Computed values

formula; symmetry; theory; energy at which optical absorption first reaches 10 per micrometre [eV]; reflectance at 589 nm [%]; index of refraction at 589 nm; optical constant k at λ = 589 nm; index of refraction at 193 nm; optical constant k at λ = 193 nm
Sr2GeO4; I4/mmm; BEEF-vdW; 3.646; 12.63; 2.102; 0.000; 2.461; 0.960